Calculated properties

| Compound | System | Method | Remark | Result |
|---|---|---|---|---|
| Ru(0001) bearing 1.0 terrace O per nm² | etch step *Ru + *O → RuO(g) (the Ru is an adatom, and takes O from the terrace), 1.01 nm² supercell | r²SCAN+rVV10 | not checked against measurements; its electronic state is in doubt; the open-shell product is less sure | ΔEr for forming the separated products 5.48 eV; product desorption energy 5.15 eV; product desorption energy, starting from its lowest-energy adsorption mode found 5.30 eV |
| N(CH3)2_ads + NH3_ads → HN(CH3)2_ads + NH2_ads over Mo(110) | - | optB88-vdW//rev-vdW-DF2 | not checked against measurements | reaction energy with each species adsorbed separately -0.10 eV |
| reaction Co(Me-amd)2* + O* → Co(CH3NC(CH3)NCH2)(Me-amd)* + OH* on Co(0001) | Me-amd: N,N'-dimethylacetamidinate | rev-vdW-DF2 | this method puts whole depositions too far uphill | reaction energy with each species adsorbed separately 0.25 eV |
| the reaction AlCpI2* → AlI2* + (Cp)* on Al/Rh-terminated RhAl(110) | - | RPBE//rev-vdW-DF2 | this method puts whole depositions too far uphill; a pose with a barely broken bond is lower | reaction energy with each species adsorbed separately -0.39 eV |
| a-SiO2 with a surface OH coverage of 4.1 per nm² | reaction [C2H3O2]* + Ti(NMe2)4 → NMe2* + [C2H3O2]Ti(NMe2)3 (Ti(NMe2)4 = tetrakis(dimethylamido)titanium) at a full inhibitor layer of acetic acid (bound by AcOH + OH* → C2H3O2* + H2O; 3.4 per nm²), surface cell area 1.45 nm² | r²SCAN+rVV10 | not checked against measurements; one patch of a glass that a learned potential made; the separated products may be too high; the slab has a lower form | ΔEr for non-interacting reactants going to non-interacting products -0.65 eV |
| organosilicate glass (SiCOH) with CH3/Si = 1/3 (Si30C10O55H30 model) | reaction Si-O + HF → Si-F + H-O of one molecule with one Si-O bond, lowest value found among bonds of this type | r²SCAN on r²SCAN+rVV10 geometries | the same calculation in r2SCAN+rVV10 missed its lab check on reaction energies; the glass is a bond-switching model | ΔrE relative to the infinitely separated molecule and glass, negative if exoergic -0.92 eV |
| CH3CO(a) → CH3C(a) + O(a) on the Al-terminated (100) face of RuAl | - | rev-vdW-DF2 | not checked against measurements | reaction energy with each species adsorbed separately 0.18 eV |
| Al(N(CH3)2)* + H* → Al* + HN(CH3)2* on Al/Ni-terminated NiAl(110) | - | RPBE//rev-vdW-DF2 | this method puts whole depositions too far uphill | reaction energy with each species adsorbed separately 0.89 eV |